Computed values

We ran r²SCAN on W4MnSi2 in C2 and found that its theoretical Eg is 0.00 eV.
We ran r²SCAN on Os₂SrO₆ in #51 and found that its maximum magnetic moment on an individual atom is 0.87 μB, its magnetization is 0.00 T and its magnetic energy difference ΔE = E_other − EFM (lowest-energy other order) is -172.6 meV per magnetic atom.
We ran r2SCAN+rVV10 on In₃CuTe₅ in #8 and found that its density is 6.00 g cm⁻³, its signed distance to the hull of all other phases (positive above) is 25 meV atom⁻¹ and its atomization energy per atom is 3.09 eV/atom. When In3CuTe5 (sphalerite, F-43m) is measured, the density is 5.94 g/cm³ (directly measured, not X-ray).
When TiRuO4 in P-421m is calculated with r2SCAN+U, the maximum magnetic moment on an individual atom is 0.98 μB, the magnetization is 0.00 T and the magnetic energy difference ΔE = E_other − EFM (lowest-energy other order) is -156 meV per magnetic atom.